DFT results

| formula | symmetry | case | method | remark | result | lab value |
|---|---|---|---|---|---|---|
| rhombohedral Sb | R-3m | - | DFT-LDA | doubtful | mean density of states in a window of roughly ±0.4 eV centred on EF 0.180 states/eV per atom | - |
| Cu₆GaBi | Pmm2 | - | revTPSS | doubtful: it includes the strain energy of another functional's geometry | formation energy 0.0 eV atom⁻¹ | - |
| Ba₂ScNbO₆ | P4/mmm | -1% biaxial strain in the (001) plane | DFT (PBEsol) | - | computed minimum vertical band gap 0.662 eV | - |
| InGaScAlO₆ | R3 | - | SevenNet-0 (machine-learned potential) | - | V/N 11 Å^3/atom | - |
| Y₆ScInN₈ | C2/m | +2% biaxial strain in the (001) plane, other dimensions held | DFT (PBEsol) | - | computed energy gap 0.5 eV | - |
| TaNb₂VO₁₀ | P4̄ | -3.6% biaxial strain in the (001) plane | DFT (PBEsol) | - | V/N 13 Å^3/atom | - |
| NaCl-type MgTe | - | - | PBE+D3(BJ) | - | lattice parameter a 5.873 Å; volumetric mass density 4.980 g/cm3; mean NN distance 2.937 Å; shortest Te–X distance (X in the first shell) 2.937 Å; distance from tellurium to the furthest atom in its first coordination sphere 2.937 Å | MgTe (wurtzite, P63mc): density 3.85 g/cm³ |
| GaSe | P6₃/mmc | on the lattice of GaS | PBE+D3(BJ) | - | mean NN distance 2.419 Å; ⟨d⟩ from the Se site to its 3 NNs 2.428 Å | - |
| Pb₂ZrSnO₆ | Pmm2 | - | PET-OMAD-S (machine-learned potential) | - | V/N 14 Å^3/atom | - |
| Cu2O | Pn-3m | -0.75% biaxial strain in the (001) plane | DFT (PBEsol) | - | ΔE vs. the undeformed cell 0.229 meV/atom; average in-plane normal stress (+ tensile, − compressive) -0.309 GPa | - |
| CoCu | R3̄m | - | WC | without LO-TO splitting | highest-frequency Γ mode without LO–TO splitting 276 cm^-1 | - |
| Ga₂AlAs₂Sb | Cm | - | PET-MAD-S 1.6 (machine-learned potential) | - | formation energy -0.4 eV atom⁻¹ | - |
| LiHNb₂O₆ | R3 | - | DFT (PBE) | - | formation energy -2.2 eV atom⁻¹ | - |
| TaNbS₂Se₂ | - | freestanding sheet, +1.6% biaxial strain in its plane | DFT-LDA | - | mean density of states in a window of roughly ±0.2 eV centred on EF 0.538 states/eV per atom; ΔE vs. the undeformed cell 5.381 meV/atom; mean in-plane 2D stress (positive = tensile) 1.680 N/m | - |
| ordered GeS₀.₂₅Se₀.₇₅ | Pm | - | rev-vdW-DF2 | doubtful | harmonic average of the effective mass of holes over crystal directions 0.481 m_e | - |
| ordered W₀.₅Mo₀.₅Te₂ | Cm | at 2 GPa | PBE+D3(BJ) | - | wavenumber of the lowest-lying optical phonon at the Brillouin zone centre (negative if imaginary) 73.40 cm^-1 | - |
| ordered Ga₀.₇₅Al₀.₂₅N | P4̄3m | -0.5% uniaxial strain along [111] | DFT (PBEsol) | - | V/N 11 Å^3/atom | - |
| Ag₂PbGeSe₄ | Ama2 | - | DFT (PBEsol) | - | electron effective mass 0.28 m_e | - |
| WIr₃O₈ | R3̄ | +2.4% biaxial strain in the (0001) plane | DFT (PBEsol) | - | mean density of states in a window of roughly ±0.4 eV centred on EF 0.255 states/eV per atom; ΔE vs. the undeformed cell 12.16 meV/atom; average in-plane normal stress (+ tensile, − compressive) 4.558 GPa | - |
| C14 Laves phase ThMn₂ | - | - | r2SCAN meta-GGA | - | mean density of states in a window of roughly ±0.4 eV centred on EF 1.055 states/eV per atom; spin polarization near EF -33.70 %; maximum local spin moment 3.627 μB | - |
| ZnAl₂ZrN₄ | Pm | - | RPBE | - | electron effective mass 0.35 m_e | - |
| Bi₂RuFeO₆ | R3 | -0.5% biaxial strain in the (0001) plane | DFT (PBEsol) | - | V/N 12 Å^3/atom | - |
| Al3PAs2 | I-4m2 | - | PET-OMAD-S (machine-learned potential) | - | formation energy -0.5 eV atom⁻¹ | - |
| Ca₂H₃NO₆ | P6̄2m | - | r²SCAN+D3(BJ)-ATM | - | formation energy -1.7 eV atom⁻¹ | - |
| PdFeTe₂Se₂ | P2/m | - | DFT (PBEsol) | - | formation energy -0.3 eV atom⁻¹ | - |
| Ta₅NbC₆ | Pmmm | - | DFT (PBE) | - | lattice parameter a 3.162 Å; lattice constant b 4.482 Å; lattice parameter c 9.508 Å; volumetric mass density 13.18 g/cm3; mean NN distance 2.235 Å | - |
| Cr₂Te₂O₇ | Imma | - | PBE+U | - | V/N 13 Å^3/atom | - |
| ordered Sn₀.₀₆₂₅Ge₀.₀₆₂₅Si₀.₈₇₅ | P4̄m2 | - | DFT-LDA | - | harmonic average of the effective mass of holes over crystal directions 0.223 m_e | - |
| ordered SnS₁.₂₅Te₀.₇₅ | Cm | +1.5% biaxial strain in the (100) plane | PBE+D3(BJ) | - | V/N 26 Å^3/atom | - |
| CaCdZn₂O₄ | Amm2 | -1.5% biaxial strain in the (010) plane | PBEsol+SOC | - | electron effective mass 0.21 m_e | - |
| MoP | I4₁md | on the lattice of TaP | DFT (PBE) | - | mean density of states in a window of roughly ±0.2 eV centred on EF 0.686 states/eV per atom; Fermi-surface average of vF 3.615 10⁵ m/s | - |
| AlB₃N₄ | P4̄3m | - | DFT-LDA | - | computed energy gap 3.6 eV | - |